compound	case	theory	remark	electronic reaction energy ΔEr [eV]	ΔG_rxn (200 °C, each gas at 1 bar) [eV]	ΔG_rxn (300 °C, each gas at 1 bar) [eV]	ΔG_rxn (400 °C, each gas at 1 bar) [eV]
reaction Sc(Me-amd)3(g) → Sc(s) + 3 C2H4(g) + 6 HCN(g) + 9/2 H2(g)	Me-amd: N,N'-dimethylacetamidinate	RPBE//rev-vdW-DF2	this method missed its lab check, putting depositions too far uphill	13.60	3.36	1.57	-0.23
reaction 4 [Al(N(CH3)2)3]2(g) + RuCl2(CO)3(g) → RuAl6(s) + 2 AlCl(g) + 12 HN(CH3)2(g) + 12 CH3NCH2(g) + 3 CO(g)	-	rev-vdW-DF2	this method missed its lab check, putting depositions too far uphill	28.57	7.73	3.74	-0.22
reaction 1/2 [IrCl3]2(g) + 3/4 N2H4(g) → Ir(s) + 3/4 N2(g) + 3 HCl(g)	-	rev-vdW-DF2	this method missed its lab check, putting depositions too far uphill	-2.07	-4.01	-4.34	-4.67
reaction CoH(PF3)4(g) + 3 SiH2Cl2(g) → CoSi(s) + 2 SiHCl3(g) + 4 PF3(g) + 5/2 H2(g)	-	rev-vdW-DF2	this method missed its lab check, putting depositions too far uphill	0.63	-2.68	-3.29	-3.90